Calculated properties

1. single N adatom on the Cu(100) surface: transition-state theory on r2SCAN+rVV10 (remark: this method missed its lab check on barriers) rate per path of hopping in the easiest direction (25 °C) 3.3e-17 s⁻¹, rate per path of hopping in the easiest direction (100 °C) 2.7e-11 s⁻¹, rate per path of hopping in the easiest direction (250 °C) 0.00015 s⁻¹, rate per path of hopping in the easiest direction (400 °C) 0.82 s⁻¹